At the HSE06 level, Si13C [I-4m2] shows an E_form of 0.14 eV/atom.
According to LDA, Nb4Ta4SiGe3 [Amm2] (remark: doubtful: it includes the strain energy of another functional's geometry) has an E_form of -0.39 eV/atom.
According to MACE-MPA-0 (machine-learned potential), TaScO4 [I41/a, #88] has an E_form of -3.29 eV/atom.
At the MACE-MPA-0 (machine-learned potential) level, Ta2Ge [I4/mcm] shows an E_form of -0.30 eV/atom.
At the r2SCAN level, ZnAgAu2 [P4/mmm, #123] shows an E_form of -0.16 eV/atom.
According to optB88-vdW, TaAlSi [Fdd2] has an E_form of -0.28 eV/atom.
According to r2SCAN, AlBi2O4F [C2/m, #12] has an E_form of -1.98 eV/atom.
At the SevenNet-l3i5 (machine-learned potential) level, TaNi2 [Fd-3m] shows an E_form of -0.25 eV/atom.
According to LAK, NaAgCd4Ga2Se8 [Pm] (remark: doubtful: it includes the strain energy of another functional's geometry) has an E_form of -0.81 eV/atom.
At the r2SCAN+rVV10 level, SrBaSb2O4Cl2 [Amm2, #38] shows an E_form of -2.38 eV/atom.
According to PBEsol, orthorhombic FeB4 has an E_form of -0.22 eV/atom.
According to PBEsol, CuCo2Mn2Zr [Imm2, #44] (remark: not the ground state; doubtful: the run may have ended in a false, metastable or unconverged electronic or spin state) has an E_form of -0.08 eV/atom.